activated complex of the gas-phase reaction in which SiH$_{2}$Cl$_{2}$ silylates InF$_{3}$ to yield In(SiHCl$_{2}$)F$_{2}$ and HF, singlet path
functional: ωB97X-D3(BJ)
bond-forming H···F distance: 1.13 Å
Mayer bond order of the developing hydrogen–fluorine bond: 0.49

the reactant complex of the gas-phase protolysis Ir(CH3O)F5 + CH3OH → Ir(CH3O)2F4 + HF, quartet
functional: ωB97X-D3(BJ)
distance between the H and F atoms that become bonded in the reaction: 1.06 Å
MBO of the H–F bond that forms in the reaction: 0.64

transition state for the gas-phase protolysis reaction RhF$_{6}$ + CH$_{3}$OH → Rh(CH$_{3}$O)F$_{5}$ + HF, doublet path
functional: ωB97X-D3(BJ)
remark: spin-contaminated
bond-forming H···F distance: 0.94 Å
Mayer bond order of the developing hydrogen–fluorine bond: 0.91

the reactant complex of the gas-phase protolysis TaF4I + HI → TaF3I2 + HF, singlet
functional: ωB97X-D3(BJ)
distance between the H and F atoms that become bonded in the reaction: 2.86 Å
MBO of the H–F bond that forms in the reaction: 0.00